First-principles data

[DFT-PBE] rhombohedral Sb [R-3m], -1% biaxial strain in the (0001) plane: energy difference ΔE with respect to the unstrained lattice = 1.963 meV per atom, average in-plane stress (σ_xx + σ_yy)/2 (tensile > 0) = -0.943 GPa
[MEAM (force field)] TiN, +2% strain along [111], no Poisson relaxation: energy difference ΔE with respect to the unstrained lattice = 6.464 meV per atom, uniaxial stress (+ tensile, − compressive) = 10.64 GPa
[MACE-MPA-0 (machine-learned potential)] Ba2N [R-3m], under biaxial strain of +2.4% in the (0001) plane, other dimensions fixed: energy difference ΔE with respect to the unstrained lattice = 8.594 meV per atom, average in-plane stress (σ_xx + σ_yy)/2 (tensile > 0) = 1.540 GPa
[r²SCAN+D3(BJ)] MgZnO2 [R-3m], under biaxial strain of +4.5% in the (0001) plane, other dimensions fixed: energy difference ΔE with respect to the unstrained lattice = 47.92 meV per atom, average in-plane stress (σ_xx + σ_yy)/2 (tensile > 0) = 16.81 GPa
[MEAM (force field)] Al, -1% [110] uniaxial strain: energy difference ΔE with respect to the unstrained lattice = 0.430 meV per atom, uniaxial stress (+ tensile, − compressive) = -0.841 GPa
[DFT-PBE] NaCl-type BaSe, +0.75% (001) biaxial strain: energy difference ΔE with respect to the unstrained lattice = 1.028 meV per atom, average in-plane stress (σ_xx + σ_yy)/2 (tensile > 0) = 0.645 GPa
[optB88-vdW] cubic BAs [F-43m], -2.25% uniaxial strain along [110], other dimensions held: energy difference ΔE with respect to the unstrained lattice = 7.037 meV per atom, uniaxial stress (+ tensile, − compressive) = -7.273 GPa
[r²SCAN+rVV10] ZnO [F-43m], +0.75% (001) biaxial strain: energy difference ΔE with respect to the unstrained lattice = 0.416 meV per atom, average in-plane stress (σ_xx + σ_yy)/2 (tensile > 0) = 0.760 GPa